Simulation summary

At the RPBE level, the (110) surface plane of Cu$_4$As$_7$TeO$_{24}$ [Pmm2] (remark: relaxed again into space group Pm, with a volume 26% larger than its try's) shows a ΔE_OOH* (RPBE) of 3.56 eV.
According to RPBE, Pt$_3$Ag$_2$B [Cmcm] (slab: large) (remark: +2.90 eV on another face) has a ΔE_OOH* (RPBE) of 3.80 eV.
At the RPBE level, the (0001) surface plane of Nb$_3$SeS$_4$ [R3m] (slab: large) shows a ΔE_OOH* (RPBE) of 4.82 eV.